First-principles data

V2IrN (No. 187)
functional: DFT-r2SCAN
average volume per atom: 11 Å^3/atom

K2Mn2CrS4 (Ibam)
functional: r2SCAN+rVV10
average volume per atom: 22 Å^3/atom

Cs2TlAlF6 (No. 225)
functional: DFT-PBE
average volume per atom: 20 Å^3/atom

K5Hg2 (C2/c), no spin
functional: DFT-PBE
average volume per atom: 52 Å^3/atom

K2CuPdCl6 (No. 4)
functional: r2SCAN+rVV10
average volume per atom: 24 Å^3/atom

Y2CS (No. 166)
functional: DFT-r2SCAN
average volume per atom: 19 Å^3/atom

BeB2C2 (No. 59)
functional: DFT-PBE
average volume per atom: 8 Å^3/atom

MgCdS2 (No. 122)
functional: HSEsol
average volume per atom: 23 Å^3/atom

NbFe4As2 (P42/mnm)
functional: DFT-r2SCAN
average volume per atom: 13 Å^3/atom

BaCoNi4As3 (Cmcm)
functional: DFT-r2SCAN
average volume per atom: 15 Å^3/atom

Be2(SO4)F2 (No. 122)
functional: DFT-r2SCAN
average volume per atom: 12 Å^3/atom

Hf5Sn2Se12 (C2/m)
functional: r2SCAN+rVV10
average volume per atom: 28 Å^3/atom